Computed values

rev-vdW-DF2 with spin-orbit coupling gives a bilayer of α-In2Se3 (fourfold side up) on α-In2Se3 (fourfold side down) in AbBcA BaCcB stacking (under a vertical pressure of 4 GPa, sites lettered from the bottom, anions in capitals) (remark: not checked against measurements; a layer's own planes slip at some shifts, so it may keep its form only by symmetry) a difference in mean electrostatic potential at the atomic sites (upper layer minus lower) of 64.1 mV.
harmonic transition-state theory on rev-vdW-DF2 predicts that the dissociation of SiH3OC(CH3)(CHC(CH3)(O))* into SiH2OC(CH3)(CHC(CH3)(O))* and H* on Si-terminated PtSi(011) (lattice parameters b < a < c) (remark: this method missed its lab check on barriers; a lower, chelated state may have been missed) has a 200 °C forward rate constant, log10(k/s⁻¹) of 7.9, a 300 °C forward rate constant, log10(k/s⁻¹) of 8.6 and a 400 °C forward rate constant, log10(k/s⁻¹) of 9.1.
r2SCAN with semicore states predicts that a Zn atom (bonded to 4 O at 1.92 to 2.00 Å) in non-crystalline In–Ga–Zn oxide with [In]:[Ga]:[Zn] = 3:1:2 (quenched, defect-free, sample ID 4) (remark: such values missed their lab check; a learned potential made the glass) has a C_Q (e²qQ/h) of ⁶⁷Zn of 13.4 MHz.
r2SCAN+rVV10 gives O-deficient, Ga-doped monoclinic ZrO2 (P21/c), 6.25% of cation sites holding Ga and 1.56% of O sites empty for charge neutrality (epitaxially strained to the (111) plane of the polar phase at +1% biaxial strain, in its own lowest-energy orientation, single Zr30Ga2O63 SQS) an average transverse effective charge Z*T of Ga of 3.51 e, an average transverse effective charge Z*T of Zr of 5.29 e and an average transverse effective charge Z*T of O of -2.63 e.
HSE06-D3(BJ)//r2SCAN+rVV10 gives the reaction PH2C(CH3)3(g) → PH2* + C(CH3)3* (dissociative adsorption) at two bonded surface atoms (bare Si and bare Si) on Si(110) surface with its remaining dangling bonds terminated by H (1.25 nm² supercell) (remark: not checked against measurements) a ΔE_rxn from the separated reactants to the product of -2.24 eV.
r2SCAN predicts that InAs (F-43m) (in tension along [100], other stresses relaxed) has a stored elastic energy at 15% elongation of 110.8 meV atom⁻¹, a stored elastic energy at 17.5% elongation of 151.0 meV atom⁻¹, a stored elastic energy at 20% elongation of 196.7 meV atom⁻¹, a stored elastic energy at 22.5% elongation of 247.1 meV atom⁻¹, a stored elastic energy at 25% elongation of 301.5 meV atom⁻¹ and a stored elastic energy at 27.5% elongation of 358.3 meV atom⁻¹.
r2SCAN+rVV10 predicts that the reaction Si-C + H2 → Si-H + H-C of one molecule with one Si-C bond in bridged organosilica glass (SiCOH) with 25% CH2 and 75% O bridges (simulated as Si32C16O48H32) (for one 1.88 Å Si–C bond selected for low transition-state energy, attacked Si coordinated by 1 O and 3 C, leaving C by 2 H and 2 Si, at 107°, 108° and 117° to the breaking bond) (remark: the glass is a bond-switching model) has a calculated Eg (Γ point, unreacted cell without the molecule) of 5.50 eV, a calculated reactant-state energy gap of the cell at the Gamma point (molecule alongside) of 5.56 eV, a calculated HOMO–LUMO gap of the transition-state cell at Γ of 4.60 eV and a calculated Γ-point band gap of the product supercell of 5.54 eV.
ωB97M-V//ωB97X-D3(BJ) gives gaseous CuI2⁺ (cation of: copper diiodide) (remark: a ground state's spin is unsure) a multiplicity of the most stable spin state of 3.